According to PBEsol ΔSCF on r2SCAN+rVV10 geometries, a C atom (in C8H19N2Si; bonded to N and 3 C; one of 2 alike) of reacted SiH2(NHtBu)2 (split into C8H19N2Si (on N and Si), H (on Si) and 2 × H (on N)) on bare (0001) β-Si3N4 (coverage 0.67 × 10¹⁴ cm⁻²) (remark: its lab check passed, but had no case like this; the surface is metastable, as it has a lower form; other products may be lower) has a C 1s BE (vs. E_vac of the adsorbate-free surface, one-point calibration to experiment) of 291.61 eV.
According to PBEsol ΔSCF on r2SCAN+rVV10 geometries, a surface C atom (bonded to 3 H, and to C of the adsorbate; 2.0 Å above the adsorbate-free surface's top heavy atom) beside reacted NiCp2 (turned into C11H13Ni (with CH3 from the slab, on Si)) on α-cristobalite SiO2(101) slab terminated by 2.4 Me3SiO and 2.4 OH groups per nm² of surface (coverage 0.61 × 10¹⁴ cm⁻²) (remark: its lab check passed, but had no case like this; one of several forms of this termination; other products may be lower) has a C 1s BE (vs. E_vac of the adsorbate-free surface, one-point calibration to experiment) of 289.45 eV.